Calculated properties

a regular Si-Si bond near the interface of SiO2 on Si0.75Ge0.25(001) strained to Si, 1.5 Å into the Si0.75Ge0.25 from interface 1, total charge 0, reaction: Si-Si + HF → Si-F + H-Si
functional: HISS
remark: one path at one site in one model; not checked against measurements
total-energy change from initial to final state: -1.79 eV

the aqueous cleavage of the Si-N bond of Si(NH2)3-N(SiH3)2 (a cluster model of silicon nitride) by HCl, 3 further explicit waters, etchant at 1 mol/L, its parts already together, direct path with no adduct
functional: PBE0-D3(BJ)/SMD//B3LYP-D4
remark: this method missed its lab check; another of the molecules may react from a side branch more easily; ωB97M-V's Si-N barriers are far below those from measured etch rates
overall free-energy barrier ΔG‡ (25 °C, largest climb from the reactants or any earlier minimum): 91.3 kJ mol⁻¹
log10 of the per-bond transition state theory rate in s⁻¹ at 25 °C with 1 M preformed etchant complex: -3.2

a-In–Ga–Zn–O with cation ratio In:Ga:Zn = 3:2:1, Ga atom (neighbours O at 1.82, 1.88 and 1.94 Å; H at 1.51 Å; nearest metal Zn at 2.76 Å; 1.51 Å from the defect) at an O vacancy holding two H (charge 0; as two H on metals; the missing O was bonded to 1 In and 2 Ga; nearest metals Ga at 2.1 Å, In at 2.1 Å, Ga at 2.4 Å, Ga at 3.2 Å and In at 3.7 Å)
functional: r²SCAN
remark: not checked against measurements; a learned potential made the glass; with the core hole its sign may differ
Ga 1s BE shift (initial state only) vs. mean Ga BE of the defect-free film: 0.04 eV
ΔEB(Ga 1s, initial state) with respect to the same site in the defect-free cell: -0.27 eV

diffusion of the pair of substitutional La and a vacancy on Hf sites along the (100) twin boundary in monoclinic HfO2, charge -5
functional: r²SCAN
remark: this method missed its lab check; no finite-size charge correction
diffusion barrier along [010]: 3.68 eV
diffusion barrier along [001]: 3.58 eV
excess migration barrier over bulk for the easiest direction: -0.02 eV